* Al3Zn2Sn (P4/mmm): DFT-r2SCAN crystal density 5.229 g/cm^3, ⟨d_NN⟩ 2.787 Å, mean first-shell distance at the Al site 2.753 Å